Simulation summary

r²SCAN gives Al4Ir3Mn(001) surface (Pmmm, #47) (MnAl-terminated, with IrAl beneath) a WF of 4.39 eV.

r2SCAN+rVV10 predicts that Bi3Sr4(110) surface (I-43d, #220) (Bi-terminated, with Sr beneath and, on the other side, Sr-terminated, with Bi beneath) has a mean specific surface energy of 0.73 J m-2 and a mean direction-averaged surface stress (tensile positive) of 0.0 N/m.

r²SCAN gives LiZnSO4F(001) surface (Pnma, #62) (terminated by 2 O, with Zn beneath) an O surface-atom displacement along the outward normal, referenced to the slab center of -0.01 Å.

HSE06 gives a sulfur–molybdenum divacancy in 2H-MoS2 (remark: a lower state of v_Mo–v_S(-1) may be missing) a charge-state transition level (0/-1) referenced to the VBM of 0.20 eV, a charge-state transition level (0/-1) under the CBM of 1.23 eV, a charge-state transition level (-1/-2) referenced to the VBM of 0.87 eV and a charge-state transition level (-1/-2) under the CBM of 0.56 eV.

r²SCAN gives a neutral Sr vacancy in Sr8Al7 (P213) (site 12b at 0.05 0.76 0.19, Sr-rich) an energy of formation of 1.84 eV.

In experiments on PbTe (cubic, Fm-3m), the work function is 5 eV (298 K). r2SCAN+rVV10 gives B2 PbTe(221) surface (terminated by half a layer of Pb, with Te beneath) a WF of 4.56 eV.

r²SCAN predicts that Ni2Fe(001) surface (C2/m, #12) (terminated by half a layer of Ni, with Fe beneath) has an isotropic part of the surface stress tensor (positive for tension) of 1.9 N/m.

r2SCAN with HSE06 band edges predicts that the O self-interstitial in Ti2PbO6 (C2/m, #12) has a number of unpaired electrons per defect of charge +4 of 0.00, a number of unpaired electrons per defect of charge +3 of 1, a number of unpaired electrons per defect of charge +2 of 0.00, a number of unpaired electrons per defect of charge +1 of 1 and a number of unpaired electrons per defect of charge 0 of 0.00.

r2SCAN+rVV10 with HSE06 band edges gives a F-on-Te substitution in Cs2Te3 (Cmc2_1, #36) (8b position, fractional coordinates 0.25, 0.33, 0.85) a charge-state transition level (+1/0) referenced to the VBM of 0.55 eV, a charge-state transition level (+1/0) under the CBM of 0.62 eV, a charge-state transition level (0/-1) referenced to the VBM of 0.82 eV and a charge-state transition level (0/-1) under the CBM of 0.35 eV.

r2SCAN+rVV10 gives BiBa6Se4(100) surface (Cmcm, #63) (BiBa6Se4-terminated, with BiBa6Se4 beneath) an isotropic part of the surface stress tensor (positive for tension) of 0.3 N/m.

r²SCAN predicts that GaRuSc(101) surface (Imma, #74) (Sc-terminated, with Ru2Ga beneath) has a WF of 2.57 eV.

r2SCAN with HSE06 band edges gives the Pb self-interstitial in PbB4O7 (Pmn2_1, #31) (remark: further charges may be stable) a charge-state transition level (+4/+2) referenced to the VBM of 0.92 eV, a charge-state transition level (+4/+2) under the CBM of 4.70 eV, a charge-state transition level (+2/+1) referenced to the VBM of 3.58 eV, a charge-state transition level (+2/+1) under the CBM of 2.04 eV, a charge-state transition level (+1/0) referenced to the VBM of 4.01 eV and a charge-state transition level (+1/0) under the CBM of 1.61 eV.

r2SCAN with HSE06 band edges predicts that a Si-on-B substitution in Mg2B2O5 (P-1, #2) (2i site at (0.2, 0.68, 0.36), under the growth conditions most favorable for the defect) has a formation energy (charge +1, Fermi level at VBM) of -2.34 eV, a formation energy (charge 0, Fermi level at VBM) of 2.60 eV and a formation energy (charge -1, Fermi level at VBM) of 6.61 eV.

r²SCAN gives Ca3Ge2As4(010) surface (P2_1/c, #14) (Ca2As2-terminated, with Ge beneath) an As surface-atom displacement along the outward normal, referenced to the slab center of 0.11 Å.

r2SCAN+rVV10 gives BiTe2Br4 (P-1, #2) a formation enthalpy of -0.53 eV atom⁻¹.

r²SCAN predicts that IrCoSr3O6(11-20) surface (R-3c, #167) (terminated by 2 Sr, with 2 O beneath, from the bulk band edges) has a VBM depth below vacuum of 2.28 eV.

r²SCAN predicts that a configurationally random alloy of Lu2RuTiO7 (Fd-3m, #227) has a formation enthalpy of -3.00 eV atom⁻¹.

r²SCAN predicts that ZrGeSb(100) surface (P4/nmm, #129) (ZrGeSb-terminated, with ZrGeSb beneath) has a surface energy σ of 1.35 J m-2.

r2SCAN with HSE06 band edges predicts that Ba vacancy in BaMg(CO3)2 (R-3c) (remark: further charges may be stable) has a charge-state transition level (-1/-2) referenced to the VBM of 2.13 eV and a charge-state transition level (-1/-2) under the CBM of 4.15 eV.

r²SCAN predicts that the (10-10) surface of HfZrZn6 (P-6m2) (ending in 2 Zn over Zn and Hf and, on the other side, ending in 2 Zn over Zn and Zr) has a mean specific surface energy of 1.30 J m-2 and a mean direction-averaged surface stress (tensile positive) of 2.2 N/m.

r2SCAN+rVV10 gives a configurationally random alloy of Bi2Sb2GeTe7 (P-3m1, #164) an energy of mixing of 0.7 meV/atom, a mixing enthalpy interaction parameter of 0.009 eV per shared site, a density of 6.89 g/cm3 and a relative volume deviation from Vegard's law of 0.3 %.

r2SCAN with HSE06 band edges gives a C-on-N substitution in Ga2Ca3N4 (C2/c, #15) (Wyckoff position 8f (0.12, 0.33, 0.02), at the chemical potential limit most favorable to the defect) a midgap formation energy of 2.65 eV.

r²SCAN gives CdCu2O4 (I4_1/a, #88) a volume of 10.7 Å^3/atom.

r2SCAN with HSE06 band edges gives a Ge-on-As substitution in AuAsO4 (C2/c, #15) (remark: further charges may be stable) a zero-phonon line for electron capture in charge state 0 of 2.21 eV, a relaxation energy for electron capture in charge state 0 of 0.53 eV, a mean phonon energy of the q → q − 1 electron-capture transition with q = 0 of 76 meV, a S (Huang–Rhys, lower bound) for e⁻ capture at q = 0 of 7.0, a classical energy barrier to non-radiative electron capture by the defect in charge state 0 of 1.31 eV and an emission peak energy for radiative electron capture in charge state 0 of 1.67 eV.